DFT results

At the LAK level, Na2RuBr6 in Fm-3m shows a net spin moment of 0.22 Bohr magnetons per atom. At the LDA (VWN) level, MnTeF in P3m1 (same cell size and shape as MnSeF) shows a net spin moment of 1.40 Bohr magnetons per atom. According to HSE06, NiRhF6 in R-3 has a net spin moment of 0.38 Bohr magnetons per atom. According to TM, MnPd5 in P-62m (remark: not the ground state) has a net spin moment of 0.88 Bohr magnetons per atom. According to LDA, Zn2CoNi in C2/m has a net spin moment of 0.32 Bohr magnetons per atom. At the r2SCAN level, Cu2MnZrTe4 in Fmm2 shows a net spin moment of 0.00 Bohr magnetons per atom. According to LDA (VWN), D022 VPd3 (ε_biax = +2% in the (001) plane) has a net spin moment of 0.06 Bohr magnetons per atom. According to r2SCAN, Mn3Pt in Pm-3m has a net spin moment of 2.67 Bohr magnetons per atom.